Relaxed structures from a DFT study of the C vacancy at the Si core of the basal 90° Shockley partial in SiC (P63mc)

They can include metastable forms and reference structures, such as a clean host or a free molecule. Learned potentials proposed many of the starting structures, and made any amorphous part.

The defect in the dipole's cell (C447Si448, charge -2), relaxed in r2SCAN:
895
Lattice="19.5304 -20.1947 -1.4829 17.7455 20.1947 1.5496 0 0 12.3107" pbc="T T T"
C 7.008 -2.979 -0.083
Si 5.329 -2.254 -0.1
C 19.104 -17.966 -0.024
Si 20.897 -17.345 -0.028
C 15.705 -15.395 -0.003
C 20.985 -15.45 -0.005
Si 17.468 -14.789 0
Si 22.775 -14.827 0
C 17.505 -12.896 0.018
C 22.815 -12.923 0.024
Si 15.737 -12.272 0.019
Si 21.041 -12.285 0.023
Si 26.388 -12.314 0.047
C 10.429 -10.415 0.024
C 15.737 -10.391 0.035
C 21.051 -10.391 0.041
Si 13.962 -9.778 0.035
Si 19.271 -9.757 0.042
Si 24.617 -9.749 0.049
C 8.646 -7.952 0.005
Si 10.419 -7.358 0.038
C 31.797 -5.309 0.044
Si 6.931 -4.854 -0.032
Si 28.165 -4.568 0.046
C 33.704 -2.79 0.014
C 28.137 -2.622 0.014
Si 31.909 -2.121 0.029
C 26.397 -10.4 0.052
C 13.94 -7.897 0.052
C 19.248 -7.861 0.06
C 24.61 -7.837 0.062
C 29.968 -7.829 0.056
Si 15.695 -7.257 0.061
Si 21.021 -7.229 0.064
Si 26.394 -7.178 0.066
C 10.41 -5.507 0.062
C 15.643 -5.372 0.084
C 20.966 -5.339 0.082
C 26.371 -5.27 0.077
Si 12.137 -4.819 0.084
Si 17.393 -4.725 0.087
Si 22.738 -4.691 0.087
C 12.082 -2.933 0.131
C 17.278 -2.833 0.109
C 22.622 -2.8 0.11
Si 15.484 -2.218 0.121
Si 20.801 -2.186 0.108
Si 26.225 -2.071 0.1
C 15.258 -0.332 0.148
C 20.583 -0.303 0.127
Si 18.781 0.322 0.121
Si 10.319 -2.408 0.157
C 25.844 -0.224 0.211
Si 13.431 0.279 0.196
Si 24.073 0.362 0.156
C 9.897 -0.574 0.454
C 8.308 -0.559 1.102
Si 7.888 -2.392 1.443
C 2.928 -0.318 1.418
Si 4.755 0.292 1.37
C 4.938 2.183 1.434
Si 6.777 2.767 1.441
Si 18.245 -17.328 1.52
C 23.658 -15.472 1.535
C 18.334 -15.434 1.535
Si 14.834 -14.768 1.539
Si 20.111 -14.81 1.538
Si 7.765 -7.352 1.538
C 7.777 -5.495 1.522
C 4.433 -2.875 1.45
Si 2.707 -2.213 1.456
Si 34.651 -2.175 1.541
C 34.872 -0.283 1.51
Si 36.671 0.337 1.512
C 31.621 2.365 1.525
Si 33.371 2.916 1.532
Si 28.208 2.985 1.534
C 6.82 4.675 1.496
C 28.191 4.859 1.539
Si 29.951 5.449 1.547
Si 10.427 10.442 1.547
C 15.796 12.313 1.536
C 21.098 12.283 1.535
Si 17.579 12.936 1.531
Si 22.869 12.885 1.536
Si 12.232 12.986 1.538
C 17.638 14.828 1.512
C 22.905 14.763 1.513
Si 14.075 15.504 1.516
Si 19.427 15.454 1.505
C 19.547 17.351 1.475
Si 17.799 17.999 1.48
C 14.861 -12.882 1.556
C 20.153 -12.91 1.559
C 25.488 -12.948 1.579
Si 13.091 -12.272 1.556
Si 18.384 -12.278 1.561
Si 23.711 -12.296 1.569
C 13.088 -10.401 1.57
C 18.389 -10.389 1.578
C 23.723 -10.394 1.584
Si 11.312 -9.808 1.566
Si 16.613 -9.762 1.579
Si 21.941 -9.754 1.584
Si 27.289 -9.747 1.595
C 11.3 -7.944 1.577
C 16.587 -7.872 1.597
C 21.924 -7.852 1.6
C 27.291 -7.827 1.601
Si 13.052 -7.298 1.593
Si 18.351 -7.241 1.602
Si 23.705 -7.21 1.604
Si 29.074 -7.166 1.593
C 13.017 -5.423 1.619
C 18.293 -5.353 1.622
C 23.66 -5.314 1.62
C 29.077 -5.246 1.588
Si 9.54 -4.918 1.602
Si 14.751 -4.751 1.627
Si 20.055 -4.712 1.625
Si 25.446 -4.647 1.624
Si 30.894 -4.626 1.579
C 19.935 -2.821 1.644
C 30.956 -2.721 1.563
Si 18.13 -2.201 1.648
Si 29.081 -1.97 1.595
Si 31.34 0.514 1.585
C 10.511 2.085 1.649
C 15.943 2.202 1.646
C 21.261 2.228 1.634
C 26.472 2.364 1.603
Si 12.306 2.769 1.647
Si 17.709 2.836 1.633
Si 23.009 2.868 1.627
C 12.239 4.672 1.604
C 17.618 4.726 1.606
C 22.929 4.758 1.6
Si 8.627 5.287 1.562
Si 14.023 5.332 1.602
Si 19.386 5.363 1.6
Si 24.677 5.422 1.588
C 8.636 7.217 1.557
C 13.992 7.239 1.578
C 19.341 7.257 1.579
C 24.645 7.298 1.574
C 29.957 7.325 1.563
Si 12.204 7.866 1.571
Si 17.561 7.88 1.576
Si 22.874 7.889 1.575
Si 28.182 7.916 1.563
C 12.205 9.777 1.554
C 17.549 9.772 1.558
C 22.856 9.765 1.561
Si 15.774 10.411 1.553
Si 21.089 10.395 1.555
Si 26.398 10.377 1.565
C 9.555 -3.087 1.667
C 14.651 -2.858 1.658
C 25.356 -2.749 1.651
Si 12.868 -2.26 1.68
Si 23.504 -2.157 1.651
C 17.924 -0.316 1.661
C 23.246 -0.281 1.693
Si 16.113 0.309 1.677
Si 21.446 0.335 1.666
Si 26.833 0.504 1.713
C 12.578 -0.377 1.762
Si 10.706 0.185 1.892
Si 29.134 0.312 2.538
Si 7.489 0.206 2.75
C 5.617 -0.36 2.88
Si 6.931 -4.854 3.046
C 7.008 -2.979 2.995
Si 5.329 -2.254 2.977
C 32.279 -0.249 3.036
Si 2.066 0.322 2.966
C 7.685 2.104 2.97
C 2.241 2.214 2.989
C 29.026 2.364 3.049
Si 4.053 2.826 2.981
Si 5.93 5.332 3.036
C 20.285 14.808 3.048
Si 22.065 15.422 3.043
Si 16.766 15.471 3.047
C 16.885 17.368 3.023
C 19.108 -17.967 3.055
Si 20.9 -17.345 3.051
C 15.694 -15.417 3.073
C 20.986 -15.45 3.073
Si 17.463 -14.799 3.077
Si 22.776 -14.827 3.078
C 17.502 -12.903 3.095
C 22.815 -12.923 3.103
Si 15.737 -12.272 3.097
Si 21.042 -12.285 3.102
Si 26.388 -12.315 3.125
C 10.428 -10.415 3.102
C 15.737 -10.391 3.114
C 21.051 -10.391 3.119
C 26.397 -10.401 3.131
Si 13.962 -9.778 3.113
Si 19.272 -9.758 3.121
Si 24.616 -9.751 3.127
C 8.646 -7.951 3.083
C 13.94 -7.897 3.13
C 19.248 -7.862 3.138
C 24.607 -7.841 3.14
C 29.969 -7.831 3.133
Si 10.419 -7.358 3.116
Si 15.695 -7.257 3.139
Si 21.021 -7.229 3.142
Si 26.391 -7.185 3.141
C 10.41 -5.507 3.14
C 31.803 -5.314 3.11
Si 28.162 -4.602 3.138
C 33.728 -2.806 3.085
C 28.124 -2.703 3.148
Si 31.95 -2.129 3.073
Si 34.042 0.358 3.052
C 34.216 2.252 3.065
Si 9.545 2.692 3.14
Si 25.612 2.941 3.14
Si 30.75 2.96 3.07
C 9.529 4.625 3.119
C 14.938 4.71 3.146
C 20.281 4.736 3.142
C 25.559 4.819 3.121
C 30.819 4.84 3.088
Si 11.322 5.297 3.133
Si 16.714 5.353 3.14
Si 22.041 5.376 3.134
Si 27.315 5.453 3.087
C 11.311 7.219 3.111
C 16.672 7.252 3.118
C 21.998 7.265 3.116
C 27.298 7.324 3.099
Si 9.53 7.866 3.096
Si 14.886 7.875 3.114
Si 20.223 7.881 3.115
Si 25.525 7.906 3.108
C 9.535 9.784 3.085
C 14.881 9.773 3.095
C 20.207 9.767 3.097
C 25.511 9.772 3.104
Si 13.102 10.421 3.09
Si 18.437 10.405 3.093
Si 23.739 10.382 3.097
C 13.122 12.33 3.075
C 18.455 12.301 3.073
C 23.738 12.258 3.079
Si 20.231 12.919 3.07
Si 14.912 12.953 3.07
C 14.966 14.848 3.052
C 15.643 -5.373 3.162
C 20.966 -5.34 3.16
C 26.367 -5.284 3.154
Si 12.137 -4.819 3.162
Si 17.392 -4.726 3.165
Si 22.738 -4.692 3.164
C 12.082 -2.933 3.209
C 17.277 -2.834 3.186
C 22.622 -2.801 3.185
Si 10.319 -2.408 3.235
Si 15.483 -2.218 3.198
Si 20.802 -2.188 3.183
Si 26.256 -2.089 3.198
C 15.257 -0.333 3.225
C 20.587 -0.305 3.197
Si 18.783 0.322 3.195
Si 24.136 0.365 3.218
C 13.248 2.171 3.198
C 18.613 2.215 3.175
C 23.894 2.254 3.165
Si 15.024 2.818 3.18
Si 20.371 2.848 3.166
C 25.981 -0.21 3.28
Si 13.431 0.279 3.273
C 9.896 -0.574 3.531
C 8.307 -0.559 4.18
C 29.678 -0.232 4.383
Si 4.755 0.292 4.448
C 4.433 -2.876 4.528
Si 7.887 -2.392 4.521
Si 2.707 -2.213 4.534
C 2.928 -0.318 4.497
Si 31.422 0.377 4.548
C 4.938 2.183 4.512
Si 6.777 2.767 4.519
C 18.003 19.894 4.532
Si 18.243 -17.332 4.596
C 23.658 -15.472 4.613
C 18.331 -15.438 4.613
Si 14.832 -14.775 4.614
Si 20.109 -14.811 4.615
C 14.859 -12.889 4.633
C 20.152 -12.912 4.636
Si 13.09 -12.272 4.633
Si 18.382 -12.281 4.638
Si 23.712 -12.296 4.648
C 13.088 -10.402 4.648
Si 11.312 -9.808 4.644
Si 7.765 -7.352 4.616
C 7.777 -5.495 4.6
C 31.005 -2.776 4.628
Si 34.661 -2.179 4.617
Si 29.211 -2.063 4.589
C 34.892 -0.286 4.594
Si 36.683 0.335 4.595
C 31.596 2.279 4.594
Si 33.359 2.884 4.604
Si 28.196 2.995 4.573
C 6.821 4.675 4.574
C 28.183 4.866 4.621
Si 8.627 5.287 4.64
Si 29.946 5.453 4.624
C 8.636 7.217 4.634
C 24.646 7.296 4.649
C 29.955 7.327 4.643
Si 12.205 7.866 4.648
Si 28.18 7.917 4.641
C 12.206 9.776 4.631
C 17.549 9.772 4.635
C 22.856 9.765 4.638
Si 10.428 10.44 4.624
Si 15.774 10.411 4.63
Si 21.089 10.395 4.633
Si 26.397 10.377 4.642
C 15.796 12.312 4.611
C 21.097 12.283 4.613
Si 17.579 12.935 4.608
Si 22.869 12.885 4.613
Si 12.234 12.983 4.609
C 17.638 14.827 4.588
C 22.905 14.763 4.59
Si 14.085 15.495 4.589
Si 19.428 15.453 4.582
C 19.549 17.351 4.552
Si 17.801 17.998 4.556
C 25.488 -12.948 4.657
C 18.388 -10.391 4.655
C 23.723 -10.393 4.663
Si 16.613 -9.762 4.657
Si 21.941 -9.754 4.662
Si 27.289 -9.748 4.673
C 11.301 -7.944 4.655
C 16.587 -7.872 4.675
C 21.925 -7.852 4.678
C 27.293 -7.827 4.679
Si 13.052 -7.298 4.671
Si 18.351 -7.24 4.68
Si 23.705 -7.21 4.681
Si 29.08 -7.176 4.675
C 13.017 -5.422 4.697
C 18.293 -5.353 4.7
C 23.661 -5.314 4.698
C 29.094 -5.261 4.67
Si 9.54 -4.918 4.68
Si 14.751 -4.751 4.705
Si 20.054 -4.712 4.702
Si 30.921 -4.664 4.652
Si 25.445 -4.646 4.697
C 9.555 -3.087 4.745
C 14.651 -2.858 4.736
C 19.934 -2.821 4.72
C 25.346 -2.748 4.727
Si 18.13 -2.201 4.724
Si 23.5 -2.157 4.725
C 17.924 -0.316 4.735
C 23.26 -0.278 4.747
Si 21.45 0.336 4.729
C 10.511 2.085 4.727
C 15.942 2.202 4.723
C 21.263 2.228 4.706
C 26.447 2.386 4.697
Si 12.306 2.769 4.724
Si 17.709 2.836 4.709
Si 23.011 2.867 4.698
C 12.239 4.672 4.681
C 17.618 4.726 4.683
C 22.93 4.756 4.674
Si 14.023 5.332 4.679
Si 19.386 5.363 4.676
Si 24.678 5.418 4.658
C 13.993 7.239 4.656
C 19.34 7.257 4.656
Si 17.561 7.88 4.654
Si 22.874 7.889 4.651
Si 12.868 -2.26 4.758
C 12.578 -0.377 4.84
Si 16.113 0.309 4.753
Si 26.68 0.539 4.906
Si 10.706 0.185 4.97
Si 7.489 0.206 5.828
Si 28.858 0.542 5.849
C 5.616 -0.36 5.958
Si 2.069 0.321 6.047
C 7.685 2.104 6.048
C 19.105 -17.968 6.133
Si 20.898 -17.346 6.129
C 15.691 -15.421 6.15
Si 6.931 -4.854 6.124
C 7.008 -2.979 6.073
Si 5.328 -2.254 6.055
C 32.253 -0.263 6.102
Si 34.036 0.35 6.128
C 2.242 2.213 6.068
C 34.211 2.243 6.142
C 29.019 2.394 6.115
Si 4.054 2.826 6.06
Si 30.769 2.941 6.131
Si 5.93 5.332 6.114
Si 14.914 12.95 6.148
Si 20.23 12.919 6.148
C 14.97 14.843 6.13
C 20.285 14.808 6.125
Si 22.065 15.422 6.121
Si 16.77 15.469 6.124
C 16.892 17.365 6.102
C 20.985 -15.451 6.151
Si 17.46 -14.801 6.154
Si 22.775 -14.827 6.156
C 17.5 -12.905 6.173
C 22.814 -12.923 6.181
Si 15.735 -12.275 6.174
Si 21.041 -12.286 6.179
Si 26.388 -12.315 6.203
C 10.428 -10.415 6.179
C 15.736 -10.393 6.191
C 21.051 -10.391 6.197
C 26.397 -10.4 6.209
Si 13.962 -9.778 6.191
Si 19.271 -9.758 6.198
Si 24.618 -9.748 6.205
C 8.646 -7.952 6.16
C 13.94 -7.897 6.208
C 19.248 -7.862 6.215
C 24.613 -7.834 6.218
C 29.972 -7.834 6.215
Si 10.419 -7.358 6.193
Si 15.695 -7.257 6.216
Si 21.021 -7.229 6.22
Si 26.398 -7.176 6.219
C 10.41 -5.507 6.218
C 15.643 -5.372 6.239
C 20.966 -5.339 6.237
C 26.38 -5.261 6.23
C 31.811 -5.321 6.196
Si 12.137 -4.819 6.24
Si 17.392 -4.725 6.242
Si 22.738 -4.691 6.24
Si 28.18 -4.574 6.197
C 33.735 -2.811 6.164
C 28.17 -2.61 6.173
Si 31.96 -2.147 6.153
C 18.612 2.215 6.25
C 23.875 2.258 6.247
Si 9.545 2.692 6.218
Si 20.369 2.848 6.241
Si 25.586 2.962 6.227
C 9.529 4.625 6.197
C 14.938 4.71 6.224
C 20.281 4.736 6.218
C 25.55 4.83 6.202
C 30.816 4.822 6.158
Si 11.322 5.297 6.211
Si 16.714 5.353 6.218
Si 22.04 5.376 6.21
Si 27.307 5.457 6.162
C 11.311 7.219 6.189
C 16.672 7.252 6.196
C 21.998 7.266 6.192
C 27.295 7.326 6.179
Si 9.53 7.866 6.174
Si 14.886 7.874 6.192
Si 20.223 7.881 6.192
Si 25.523 7.907 6.185
C 9.536 9.785 6.164
C 14.881 9.773 6.173
C 20.207 9.767 6.175
C 25.51 9.772 6.181
Si 13.103 10.42 6.167
Si 18.437 10.404 6.17
Si 23.738 10.383 6.174
C 13.123 12.329 6.152
C 18.454 12.301 6.151
C 23.737 12.259 6.157
C 12.082 -2.933 6.287
C 17.277 -2.833 6.263
C 22.619 -2.799 6.26
Si 10.319 -2.408 6.312
Si 15.483 -2.218 6.276
Si 20.799 -2.186 6.259
Si 26.23 -2.075 6.267
C 15.257 -0.332 6.302
C 20.586 -0.303 6.265
Si 18.781 0.323 6.268
Si 24.067 0.364 6.312
C 13.248 2.171 6.275
Si 15.025 2.818 6.257
C 25.852 -0.222 6.397
Si 13.431 0.279 6.351
C 9.897 -0.574 6.609
C 8.308 -0.559 7.258
C 29.608 -0.189 7.466
Si 4.754 0.292 7.527
C 4.432 -2.875 7.607
Si 7.887 -2.392 7.598
Si 2.706 -2.213 7.613
C 2.926 -0.318 7.578
Si 31.396 0.384 7.614
C 4.938 2.183 7.59
Si 6.777 2.767 7.597
C 19.551 17.35 7.631
Si 17.804 17.998 7.636
C 18.008 19.893 7.616
Si 18.239 -17.332 7.673
C 23.657 -15.473 7.69
C 18.329 -15.439 7.69
Si 14.83 -14.777 7.692
Si 20.108 -14.812 7.693
C 14.858 -12.89 7.71
C 20.151 -12.912 7.714
C 25.488 -12.948 7.734
Si 13.09 -12.274 7.71
Si 18.382 -12.282 7.715
Si 23.712 -12.295 7.725
C 13.088 -10.403 7.725
C 18.388 -10.391 7.732
C 23.724 -10.391 7.74
Si 11.312 -9.809 7.722
Si 16.612 -9.763 7.733
Si 21.941 -9.753 7.739
C 11.301 -7.944 7.732
Si 7.765 -7.353 7.693
Si 13.052 -7.298 7.748
Si 29.078 -7.167 7.75
C 7.777 -5.495 7.677
C 29.089 -5.24 7.741
Si 30.918 -4.654 7.731
C 30.994 -2.758 7.706
Si 34.659 -2.181 7.698
Si 29.2 -2.039 7.67
C 34.881 -0.288 7.673
Si 36.676 0.334 7.673
C 31.589 2.277 7.668
Si 33.356 2.881 7.681
Si 28.174 3.007 7.671
C 6.821 4.675 7.652
C 28.181 4.865 7.694
Si 8.627 5.287 7.718
Si 24.67 5.429 7.737
Si 29.948 5.446 7.699
C 8.636 7.217 7.712
C 13.993 7.239 7.734
C 19.341 7.257 7.734
C 24.643 7.302 7.726
C 29.955 7.322 7.718
Si 12.205 7.865 7.726
Si 17.561 7.88 7.732
Si 22.872 7.891 7.729
Si 28.179 7.917 7.718
C 12.207 9.776 7.709
C 17.55 9.771 7.713
C 22.855 9.766 7.716
Si 10.429 10.438 7.703
Si 15.775 10.41 7.708
Si 21.088 10.396 7.71
Si 26.397 10.377 7.72
C 15.796 12.311 7.69
C 21.097 12.284 7.691
Si 17.579 12.934 7.687
Si 22.869 12.886 7.691
Si 12.238 12.976 7.692
C 17.639 14.826 7.667
C 22.905 14.764 7.668
Si 14.092 15.489 7.668
Si 19.428 15.453 7.66
Si 27.29 -9.746 7.751
C 16.587 -7.872 7.752
C 21.926 -7.851 7.755
C 27.294 -7.822 7.756
Si 18.351 -7.24 7.757
Si 23.706 -7.208 7.759
C 13.017 -5.422 7.774
C 18.293 -5.353 7.777
C 23.662 -5.312 7.775
Si 9.54 -4.918 7.758
Si 14.752 -4.751 7.783
Si 20.054 -4.711 7.78
Si 25.445 -4.644 7.777
C 9.555 -3.087 7.822
C 14.651 -2.857 7.813
C 19.934 -2.819 7.797
C 25.346 -2.75 7.801
Si 12.868 -2.26 7.835
Si 18.13 -2.2 7.802
Si 23.489 -2.155 7.802
C 17.925 -0.314 7.812
C 23.207 -0.28 7.832
Si 16.113 0.309 7.83
Si 21.423 0.336 7.811
C 10.512 2.085 7.805
C 15.943 2.202 7.8
C 21.252 2.229 7.785
C 26.433 2.388 7.772
Si 12.307 2.769 7.802
Si 17.709 2.836 7.787
Si 22.996 2.873 7.779
C 12.239 4.672 7.759
C 17.619 4.726 7.761
C 22.924 4.761 7.752
Si 14.024 5.332 7.757
Si 19.387 5.363 7.754
C 12.579 -0.377 7.917
Si 10.707 0.185 8.047
Si 26.623 0.534 7.99
Si 7.49 0.206 8.906
C 5.618 -0.36 9.036
Si 28.819 0.538 8.997
Si 5.329 -2.254 9.133
Si 2.062 0.321 9.127
C 7.685 2.104 9.126
C 2.239 2.213 9.146
Si 4.052 2.825 9.137
C 19.099 -17.967 9.211
Si 20.895 -17.346 9.206
C 20.984 -15.451 9.228
C 15.691 -15.419 9.228
Si 17.46 -14.8 9.232
Si 22.774 -14.828 9.233
C 8.646 -7.952 9.238
Si 6.931 -4.854 9.202
C 7.008 -2.98 9.15
C 33.726 -2.807 9.242
C 28.16 -2.602 9.246
Si 31.949 -2.142 9.24
C 32.229 -0.258 9.176
Si 34.017 0.352 9.204
C 34.206 2.244 9.219
C 29.009 2.393 9.192
Si 30.762 2.939 9.211
C 30.813 4.82 9.235
Si 5.929 5.332 9.192
Si 27.305 5.459 9.244
C 9.535 9.784 9.242
Si 13.103 10.419 9.246
Si 18.437 10.405 9.249
C 13.124 12.327 9.233
C 18.454 12.301 9.229
C 23.737 12.259 9.235
Si 14.915 12.949 9.228
Si 20.23 12.919 9.226
C 14.971 14.843 9.211
C 20.284 14.808 9.204
Si 22.065 15.422 9.199
Si 16.77 15.469 9.204
C 16.89 17.365 9.181
C 17.5 -12.904 9.251
C 22.814 -12.923 9.258
Si 15.735 -12.274 9.251
Si 21.041 -12.286 9.256
Si 26.388 -12.314 9.28
C 10.428 -10.415 9.257
C 15.736 -10.392 9.268
C 21.051 -10.391 9.274
C 26.397 -10.399 9.286
Si 13.962 -9.778 9.268
Si 19.272 -9.757 9.275
Si 24.618 -9.747 9.282
C 13.94 -7.897 9.285
C 19.249 -7.861 9.292
C 24.613 -7.833 9.295
C 29.97 -7.828 9.289
Si 10.419 -7.358 9.271
Si 15.695 -7.257 9.293
Si 21.021 -7.228 9.297
Si 26.398 -7.175 9.298
C 10.41 -5.507 9.295
C 15.643 -5.372 9.317
C 20.966 -5.338 9.314
C 26.379 -5.26 9.308
C 31.807 -5.315 9.273
Si 12.137 -4.819 9.317
Si 17.393 -4.725 9.32
Si 22.738 -4.69 9.319
Si 28.175 -4.567 9.278
C 17.278 -2.832 9.341
C 22.617 -2.799 9.339
Si 20.797 -2.184 9.338
Si 26.216 -2.071 9.343
C 18.609 2.216 9.33
C 23.863 2.26 9.321
Si 9.545 2.692 9.296
Si 15.025 2.818 9.335
Si 20.366 2.849 9.323
Si 25.57 2.974 9.307
C 9.529 4.625 9.275
C 14.939 4.71 9.302
C 20.28 4.737 9.298
C 25.545 4.838 9.275
Si 11.322 5.297 9.289
Si 16.715 5.353 9.296
Si 22.039 5.378 9.291
C 11.311 7.219 9.267
C 16.673 7.252 9.274
C 21.998 7.267 9.272
C 27.296 7.326 9.254
Si 9.53 7.866 9.252
Si 14.886 7.874 9.27
Si 20.223 7.881 9.27
Si 25.522 7.907 9.264
C 14.882 9.773 9.251
C 20.206 9.767 9.253
C 25.51 9.772 9.259
Si 23.738 10.383 9.252
C 12.082 -2.933 9.364
Si 10.319 -2.408 9.39
Si 15.484 -2.217 9.354
C 15.259 -0.332 9.38
C 20.576 -0.302 9.352
Si 13.432 0.279 9.428
Si 18.777 0.323 9.35
Si 24.031 0.365 9.385
C 13.249 2.171 9.353
C 25.791 -0.227 9.454
C 9.897 -0.574 9.687
C 8.308 -0.559 10.335
C 29.631 -0.211 10.516
Si 4.754 0.292 10.603
C 4.433 -2.875 10.684
Si 7.888 -2.392 10.676
Si 2.706 -2.213 10.69
C 2.928 -0.318 10.653
Si 31.372 0.39 10.702
C 4.938 2.183 10.667
C 31.589 2.281 10.743
Si 6.777 2.767 10.674
C 6.82 4.675 10.729
C 17.638 14.828 10.747
C 22.905 14.763 10.746
Si 14.088 15.493 10.747
Si 19.427 15.454 10.739
C 19.547 17.352 10.71
Si 17.797 17.999 10.716
C 17.994 19.894 10.699
Si 18.237 -17.331 10.752
C 23.657 -15.472 10.768
C 18.33 -15.436 10.768
Si 14.833 -14.771 10.771
Si 20.108 -14.811 10.77
C 14.859 -12.885 10.787
C 20.152 -12.911 10.791
C 25.488 -12.947 10.811
Si 13.091 -12.273 10.787
Si 18.384 -12.278 10.792
Si 23.711 -12.295 10.802
C 13.088 -10.402 10.802
C 18.389 -10.389 10.809
C 23.723 -10.392 10.816
Si 11.312 -9.809 10.799
Si 16.613 -9.762 10.811
Si 21.941 -9.754 10.816
Si 27.289 -9.745 10.828
C 11.301 -7.944 10.81
C 16.587 -7.871 10.829
C 21.925 -7.852 10.833
C 27.292 -7.822 10.834
Si 7.765 -7.353 10.771
Si 13.052 -7.298 10.826
Si 18.351 -7.24 10.834
Si 23.705 -7.209 10.837
Si 29.076 -7.165 10.827
C 7.777 -5.495 10.755
C 29.087 -5.241 10.818
Si 9.54 -4.918 10.835
Si 30.913 -4.651 10.812
C 30.986 -2.758 10.79
Si 34.642 -2.176 10.781
Si 29.192 -2.041 10.764
C 34.84 -0.281 10.765
Si 36.656 0.336 10.757
C 26.414 2.412 10.839
Si 33.353 2.883 10.759
Si 28.17 2.997 10.755
C 12.239 4.672 10.837
C 17.619 4.726 10.839
C 22.926 4.76 10.833
C 28.179 4.866 10.771
Si 8.627 5.287 10.795
Si 14.024 5.332 10.835
Si 19.386 5.363 10.834
Si 24.675 5.423 10.822
Si 29.945 5.447 10.778
C 8.636 7.217 10.79
C 13.993 7.239 10.812
C 19.341 7.257 10.812
C 24.645 7.299 10.807
C 29.955 7.324 10.795
Si 12.205 7.866 10.804
Si 17.561 7.88 10.81
Si 22.873 7.89 10.808
Si 28.18 7.916 10.796
C 12.206 9.777 10.787
C 17.549 9.772 10.791
C 22.856 9.765 10.794
Si 10.428 10.441 10.78
Si 15.774 10.411 10.787
Si 21.089 10.395 10.788
Si 26.397 10.377 10.798
C 15.796 12.313 10.77
C 21.097 12.284 10.769
Si 17.579 12.935 10.766
Si 22.869 12.885 10.769
Si 12.236 12.981 10.769
C 13.018 -5.422 10.852
C 18.294 -5.353 10.855
C 23.66 -5.314 10.853
Si 14.752 -4.751 10.86
Si 20.055 -4.711 10.858
Si 25.443 -4.644 10.856
C 9.555 -3.087 10.9
C 14.651 -2.857 10.891
C 19.935 -2.819 10.877
C 25.339 -2.753 10.877
Si 12.868 -2.26 10.913
Si 18.13 -2.2 10.881
Si 23.489 -2.153 10.882
C 17.925 -0.314 10.894
C 23.209 -0.279 10.922
Si 16.113 0.309 10.91
Si 21.425 0.336 10.897
C 10.512 2.085 10.882
C 15.942 2.202 10.879
C 21.254 2.229 10.866
Si 12.307 2.769 10.88
Si 17.709 2.836 10.867
Si 23.001 2.871 10.863
C 12.579 -0.377 10.995
Si 26.607 0.549 10.987
Si 10.707 0.185 11.125
Si 7.49 0.206 11.983
Si 28.712 0.503 12.026
C 5.618 -0.36 12.113
Si 2.065 0.322 12.2
C 7.685 2.104 12.203
C 2.24 2.213 12.222
Si 4.053 2.825 12.214
C 32.124 -0.228 12.313
Si 33.971 0.363 12.308
C 34.2 2.251 12.301
C 29.026 2.383 12.258
Si 30.766 2.948 12.286
C 30.816 4.829 12.311
Si 5.929 5.332 12.269
Si 27.312 5.453 12.325
C 11.311 7.219 12.345
C 27.298 7.324 12.334
Si 9.53 7.867 12.329
Si 14.886 7.875 12.348
Si 20.224 7.881 12.348
Si 25.524 7.905 12.343
C 9.535 9.786 12.319
C 14.881 9.774 12.329
C 20.207 9.767 12.33
C 25.511 9.771 12.337
Si 13.102 10.422 12.324
Si 18.437 10.405 12.326
Si 23.739 10.382 12.33
C 13.122 12.332 12.311
C 18.455 12.301 12.307
C 23.737 12.258 12.312
Si 20.231 12.919 12.304
Si 14.912 12.953 12.307
C 14.965 14.849 12.292
C 20.285 14.808 12.282
Si 22.065 15.422 12.277
Si 16.765 15.472 12.283
C 16.879 17.371 12.261
C 13.248 2.171 12.431
C 18.612 2.215 12.409
C 23.877 2.257 12.404
Si 9.545 2.692 12.373
Si 15.025 2.818 12.413
Si 20.369 2.848 12.403
Si 25.592 2.958 12.392
C 9.529 4.625 12.352
C 14.938 4.71 12.379
C 20.281 4.736 12.376
C 25.553 4.829 12.363
Si 11.322 5.297 12.366
Si 16.714 5.353 12.374
Si 22.04 5.377 12.37
C 16.672 7.252 12.351
C 21.998 7.266 12.35
C 18 19.894 13.767
